Calculated properties

| Compound | Space group | Case | Method | Eg (r2SCAN starting point of G0W0) [eV] |
|---|---|---|---|---|
| SrV2O5 | Pmmn | start: r²SCAN | DFT (r2SCAN) | 1.18 |